{"compound": "monoclinic Tm₂Mo₃Si₄", "space_group": "P2₁/c", "method": "r²SCAN", "states at the Fermi level per eV per atom of its element (Tm 5d)": 0.18, "states at the Fermi level per eV per atom of its element (Mo 4d)": 0.63, "states at the Fermi level per eV per atom of its element (Si 3p)": 0.065}
{"compound": "tetragonal In₂PuO₆", "space_group": "P4₂/mnm", "method": "r²SCAN", "energy above hull [meV/atom]": 77, "cohesive energy [eV/atom]": 4.94, "density [g/cm³]": 7.84, "formation energy with spin-orbit coupling [eV/atom]": -2.203}